Calculated properties

According to r²SCAN+U, neutral v_Mn in AlF₅Mn (space group Cmcm, no. 63) (Mn-rich) has a total magnetic moment change ΔM of 3 Bohr magnetons. At the HSE06 level, vacancy-assisted diffusion of substitutional S on O sites in MgO (charge state 0) shows a three-dimensional migration energy of 4.93 eV and a highest TS energy among impurity hops of 4.93 eV.